Simulation summary

(010)-oriented Ge2 Pd1 Pt1 surface (space group Pmc2₁), 12.3 Å slab by DFT (PBEsol) => D(E) averaged from about 0.2 eV below to about 0.2 eV above E_F 0.480 states/eV per atom
Ge2 O6 Pb1 Sr1 (space group P4/mmm) by DFT (PBEsol) => length of lattice vector a 5.407 angstrom, lattice constant c 3.828 angstrom
Bi2 O8 Ti1 W1 (space group C2), N_O (site 4 of 4), N doping level: 6.25% by SCAN => M_tot per cell 1 μB, maximum local spin moment 0.575 μB
As1 Ga1 In3 P3 (space group Pm) by DFT (PBEsol) => bulk modulus 67 GPa
Ga2 In2 S1 Te3 (space group P3m1), Mg_In (next to 1 In and 3 S), Mg doping level: 12.5% by r2SCAN+D3(BJ) => length of lattice vector a 4.091 angstrom, lattice constant c 16.72 angstrom, ⟨d⟩ from the doped site to its 4 NNs 2.586 angstrom, volumetric strain based on volume per atom -1.271 %
B3 Hf8 N1 O4 (space group R3̄m) by DFT (PBEsol) => enthalpy of formation -1.83 eV atom⁻¹
Al2 As1 In1 P2 (space group P3m1) by DFT (PBE) => hole eff. mass (directional harmonic avg.) 0.261 m_0
Al2 As1 In2 Sb3 (space group Pmm2), Cd_In (next to 2 As and 2 Sb), 1 out of 8 by DFT (PBEsol) => energy of substitution 0.56 eV
Mg1 O8 W2 Zn1 (space group P2), Cl_O (site 4 of 4), 1 out of 16 by DFT (PBE) => length of lattice vector a 4.818 angstrom, unit cell dimension b 5.833 angstrom, lattice constant c 5.140 angstrom, ⟨d_NN⟩ at the dopant site 2.382 angstrom, volumetric strain based on volume per atom 5.980 %
CoPtNiAl3 (space group C2/m) by MACE-MPA-0 (machine-learned potential) => bulk modulus 182 GPa
FeBiI (space group Pmn21), (100) surface, 5.6 Å film by DFT (PBE) (remark: doubtful) => surface energy γ 0.31 J/m^2
Ge (germanium), (111) face, 9.8 Å layer with hydrogen surface passivation by DFT (r2SCAN) => EA 3.88 eV
LiCl (space group Immm), Se substituting for Cl, under +1.5% of biaxial strain in the (110) plane, 1 in 27 by PBEsol+D3(BJ) => M_tot per cell 1 μB, maximum local spin moment 0.455 μB
C4 Nb1 Ti3 (space group R3̄m) by DFT (r2SCAN) => D(E) averaged from about 0.4 eV below to about 0.4 eV above E_F 0.230 states/eV per atom
(010)-oriented titanium dioxide-II surface (space group Pbcn), 5.4 Å slab by DFT (LDA) => surface energy γ 1.21 J/m^2 [experiment: TiO2 (rutile, P42/mnm): mean surface energy = 2.2 J/m² (calorimetry)]
Nb2AsP (space group Pc) by DFT (PBE) => volume 16.9 A^3/atom